First-principles data

## La₄C₄S₃O in Cm, #8
r²SCAN+D3(BJ) results
remark: doubtful: it includes the strain energy of another functional's geometry
enthalpy of mixing ΔH_mix from the C2/m end members LaCO and LaCS: 47.50 meV per atom